Calculated properties

amorphous HfO2 with 6.7 OH per 100 Å² of surface, reaction O-H* + HfCl4 → O-HfCl3* + HCl at a full inhibitor layer of pinacolborane (bound by HBpin + H* → BC6H12O2* + H2; 3.3 per nm²), less one molecule per cell,, supercell area 1.19 nm², p_gas = 10 Pa; transition-state theory on rev-vdW-DF2//r2SCAN+rVV10 (remark: not checked against measurements; one patch of a glass that a learned potential made; the rate leaves out the wait in a deeper state, so may be far too fast; with estimated vibrations); Ea for desorption of the gaseous product (Arrhenius, 250 °C): 0.18 eV; base-10 logarithm of the product desorption rate constant in s⁻¹ at 250 °C: 12.5